{"compound": "c-Si", "system": "platinum–hydrogen defect pair (Pt_{Si}–H_{i}), charge 0, spin 1/2, about Cs symmetry, nucleus: Si with 4 Si at 2.33 to 2.36 Å, 3.91 Å from the atom with the most spin, mean of 2 alike", "method": "hybrid DFT (HSE06)", "remark": "the isotropic part lacks core polarization", "smallest-magnitude principal value of the ²⁹Si hyperfine tensor [MHz]": -9.00, "intermediate-magnitude principal value of the ²⁹Si hyperfine tensor [MHz]": -10.2, "²⁹Si A-tensor eigenvalue of greatest magnitude [MHz]": -21.8}